Computed values

PdNiSb(110) surface (space group F-43m), 8.3-Å-thick slab / WC / D(E) averaged from about 0.2 eV below to about 0.2 eV above E_F: 0.787 states/eV per atom
USbSe(100) surface (space group P4/nmm), 8.2-Å-thick slab / PBEsol / D(E) averaged from about 0.2 eV below to about 0.2 eV above E_F: 2.389 states/eV per atom / DOS spin polarization near E_F: 82.14 %
CrB-type yttrium monosilicide(001) surface, 22.8-Å-thick slab / MACE-MPA-0 (machine-learned potential) / surface energy γ: 1.3 J/m²
AgIn5Sb(100) surface (space group I4mm), 6.6-Å-thick slab / LDA / calculated energy gap: 0.0 eV
GdAgSi(10-10) surface (space group P-62m), 18.1-Å-thick slab / r²SCAN / surface energy γ: 1.5 J/m²
gillardite (H6Cu3NiO6Cl2), neutral O vacancy, supercell of 36 atoms / r2SCAN50 / calculated gap between the highest occupied and lowest unoccupied levels: 3.996 eV / total spin moment per cell: 8 Bohr magnetons / maximum local spin moment: 1.836 Bohr magnetons
Sn7SiGe8 (space group P1), neutral F interstitial defect, 32 atoms per supercell, pure elements as reference / vdW-DF3-opt2 (remark: doubtful: it includes the strain energy of another functional's geometry) / E_form: -2.8 eV
Au4C6Se3S3 (space group P1) / r²SCAN (remark: doubtful: it includes the strain energy of another functional's geometry) / formation energy referenced to the P-1 phases of Au2C3S3 and Au2C3Se3: 1.469 meV/atom